At the PBE level, NaGe₃P₃ (space group Pmc2₁, orthorhombic) shows a formation energy of -0.19 eV per atom.